crystal  functional  remark  BDE(0 K) [eV]
removal of one hydrogen atom from an isolated RuH2(PF3)2 molecule to leave RuH(PF3)2  r2SCAN-D4//ωB97X-D3(BJ)  not checked against measurements  2.87
gas-phase dissociation AsH2Ph → AsHPh + H  r2SCAN-D4//ωB97X-D3(BJ)  not checked against measurements  2.84